First-principles data

compound & case & method & remark & 0 K thermochemical threshold energy [eV] \\
\hline
the gas-phase dissociative ionization e⁻ + CrOCl2 → CrOCl + Cl⁺ + 2 e⁻ & - & ωB97M-V//ωB97X-D3(BJ) & not checked against measurements & 16.53 \\
gas-phase dissociative electron attachment e⁻ + Hf(EtCp)(NMe2)3 → Hf(NMe2)3⁻ + EtCp & - & B2GP-PLYP-D3(BJ)//ωB97X-D3(BJ) & not checked against measurements & 4.30 \\
gas-phase dissociative ionization e⁻ + dmp → (CH3)2NCH2CHCH2⁺ + H + 2 e⁻ & parent molecule: 3-dimethylaminopropyl radical & CCSD(T)//ωB97X-D3(BJ) & not checked against measurements & 9.12 \\
the gas-phase dissociative electron attachment e⁻ + Ta(iPr)F4 → TaF4 + iPr⁻ & - & r2SCAN-D4//ωB97X-D3(BJ) & not checked against measurements & 2.99 \\
the gas-phase dissociative ionization e⁻ + Se(NCO)2 → Se(NCO)⁺ + NCO + 2 e⁻ & - & PBE0-D3(BJ)//ωB97X-D3(BJ) & not checked against measurements & 11.46 \\
ion-pair production in the gas phase (e + HfF$_2$Cl$_2$ → HfFCl$_2$⁺ + F⁻ + e) & - & r2SCAN-D4//ωB97X-D3(BJ) & not checked against measurements & 11.46 \\
gas-phase dissociative ionization e⁻ + InMe(NMe2) → InMe + NMe2⁺ + 2 e⁻ & - & PBE0-D3(BJ)//ωB97X-D3(BJ) & not checked against measurements; a ground state's spin is unsure; the ion is taken intact, though it has a lower isomer & 9.71 \\
dissociative electron capture by gaseous RhOI to give RhO⁻ and atomic iodine & - & B2GP-PLYP-D3(BJ)//ωB97X-D3(BJ) & not checked against measurements & 0.96 \\
gas-phase dissociative ionization e⁻ + ZrCpF → ZrCp + F⁺ + 2 e⁻ & - & r2SCAN-D4//ωB97X-D3(BJ) & not checked against measurements; a ground state's spin is unsure & 24.39 \\
dissociative electron ionisation of an isolated SiCl$_2$(CO) molecule into SiCl(CO)⁺, atomic chlorine and 2 outgoing electrons & - & r2SCAN-D4//ωB97X-D3(BJ) & not checked against measurements & 11.39 \\
the gas-phase dissociative ionization e⁻ + MgH(OH) → Mg(OH)⁺ + H + 2 e⁻ & - & CCSD(T)//ωB97X-D3(BJ) & not checked against measurements & 10.35 \\
dissociative electron attachment to gas-phase TeOF$_4$ yielding O⁻ and TeF$_4$ & - & PBE0-D3(BJ)//ωB97X-D3(BJ) & not checked against measurements & 0.28 \\
the gas-phase ion-pair formation e⁻ + SiH2(OMe2) → SiH(OMe2)⁺ + H⁻ + e⁻ & - & CCSD(T)//ωB97X-D3(BJ) & not checked against measurements & 8.47 \\
ion-pair production in the gas phase (e + SiH$_2$(NH$_2$) → SiH(NH$_2$)⁺ + H⁻ + e) & - & B2GP-PLYP-D3(BJ)//ωB97X-D3(BJ) & not checked against measurements & 10.00 \\
the gas-phase dissociative electron attachment e⁻ + SiH3(NCO) → SiH3⁻ + NCO & - & r2SCAN-D4//ωB97X-D3(BJ) & not checked against measurements & 3.47 \\
gas-phase ion-pair formation e⁻ + SiMe3I → SiMe2I⁺ + CH3⁻ + e⁻ & - & ωB97M-V//ωB97X-D3(BJ) & not checked against measurements & 10.43 \\
gas-phase dissociative electron attachment e⁻ + SiH(OMe)2 → SiH(OMe)⁻ + OCH3 & - & ωB97M-V//ωB97X-D3(BJ) & not checked against measurements & 2.87 \\
gas-phase dissociative ionization e⁻ + SiH3CH2SiH2Me → SiH3CH2SiH2 + CH3⁺ + 2 e⁻ & parent molecule: 1,3-disilabutane & CCSD(T)//ωB97X-D3(BJ) & not checked against measurements & 13.59 \\
the gas-phase dissociative ionization e⁻ + SnMe2Et → SnMe2 + C2H5⁺ + 2 e⁻ & - & ωB97M-V//ωB97X-D3(BJ) & not checked against measurements & 9.47 \\
gas-phase dissociative ionization e⁻ + Ge(OH)(OtBu) → Ge(OH) + OtBu⁺ (rearranged) + 2 e⁻ & - & ωB97M-V//ωB97X-D3(BJ) & not checked against measurements & 9.84 \\
gas-phase dissociative electron attachment e⁻ + AsMe2(iPr) → AsMe(iPr) + CH3⁻ & - & B2GP-PLYP-D3(BJ)//ωB97X-D3(BJ) & not checked against measurements & 2.76 \\
gas-phase dissociative ionization e⁻ + BCl3(SMe2) → BCl2(SMe2)⁺ + Cl + 2 e⁻ & - & CCSD(T)//ωB97X-D3(BJ) & not checked against measurements & 10.31 \\
gas-phase dissociative electron attachment e⁻ + Si(NMe2)(OH) → Si(NMe2)⁻ + OH & - & B2GP-PLYP-D3(BJ)//ωB97X-D3(BJ) & not checked against measurements; a ground state's spin is unsure & 5.03 \\
the gas-phase dissociative electron attachment e⁻ + TeMe(SH) → TeMe⁻ + SH & - & B2GP-PLYP-D3(BJ)//ωB97X-D3(BJ) & not checked against measurements & 0.56 \\
gas-phase dissociative ionization e⁻ + MnMe(CO) → Mn(CO)⁺ + CH3 + 2 e⁻ & - & ωB97M-V//ωB97X-D3(BJ) & not checked against measurements; a structure keeps a stray imaginary mode & 9.04 \\
gas-phase dissociative electron attachment e⁻ + AlMe2(OPh) → AlMe2⁻ + OPh & - & r2SCAN-D4//ωB97X-D3(BJ) & not checked against measurements & 3.40 \\
the gas-phase dissociative ionization e⁻ + Mo(CO)(NH3) → Mo(CO) + NH3⁺ + 2 e⁻ & - & r2SCAN-D4//ωB97X-D3(BJ) & not checked against measurements & 11.08 \\
gas-phase dissociative ionization e⁻ + BH2(OiPr) → BH2⁺ + OiPr + 2 e⁻ & - & r2SCAN-D4//ωB97X-D3(BJ) & not checked against measurements & 14.30 \\
electron-impact dissociative attachment of RuCl2Br gas forming RuClBr and Cl⁻ & - & PBE0-D3(BJ)//ωB97X-D3(BJ) & not checked against measurements & -0.99 \\
gas-phase dissociative ionization e⁻ + ScCl2(NHMe) → ScCl2⁺ + NHMe + 2 e⁻ & - & B2GP-PLYP-D3(BJ)//ωB97X-D3(BJ) & not checked against measurements & 11.30 \\
dissociative (e,2e) reaction of gas-phase RuClBr$_3$ leading to neutral RuClBr$_2$ and the Br⁺ ion & - & PBE0-D3(BJ)//ωB97X-D3(BJ) & not checked against measurements & 13.77 \\
gas-phase reaction of a free electron with CHF=CF to produce the negative ion C$_2$F$_2$⁻ and one H atom & parent molecule: 1,2-difluorovinyl radical & r2SCAN-D4//ωB97X-D3(BJ) & not checked against measurements & 2.14 \\